- O vacancy with extra NH, near the a-HfO2/a-SiO2 interface, 5.5 Å into the amorphous SiO2 from interface 1: r2SCAN (remark: one site in one model; not checked against measurements) defect passivation energy versus isolated N2 and H2 molecules, negative if exothermic, E_F at mid-gap of amorphous HfO2 -1.33 eV, E_pass for NH3 passivation with H2 evolution, negative if exothermic, E_F = midgap of amorphous HfO2 -0.34 eV
- Ge dangling bond (backed by two O and one Ge) with added NH2 near the interface of GeO2 on Ge(001) (model 2), 1.2 Å into the amorphous GeO2 from interface 1: r2SCAN (remark: one site in one model; the site was built around H, so may be tight; a lower structure may be missing; its depth differs with its charge; not checked against measurements) ΔE_pass vs. N2 and H2 molecules, Fermi level at the Ge midgap (exothermic < 0) -1.94 eV, passivation reaction energy ΔE_r (products minus reactants, NH3 source, 1/2 H2 by-product, E_F at mid-gap of Ge) -0.95 eV
- an O vacancy with added NH near the interface of amorphous HfO2 on amorphous InGaZn4O7, 0.2 Å into the amorphous HfO2 from interface 1: HISS (remark: one site in one model; the defect moves or rebonds away from this site; a lower structure may be missing; the passivant doesn't stay bonded at the defect; a nearby site is lower; a lower state of another sort isn't counted; includes a wider rearrangement of the stack; an unsure charge correction; not checked against measurements) defect passivation energy versus isolated N2 and H2 molecules, negative if exothermic, E_F at mid-gap of amorphous InGaZn4O7 1.09 eV, E_pass for NH3 passivation with H2 evolution, negative if exothermic, E_F = midgap of amorphous InGaZn4O7 2.32 eV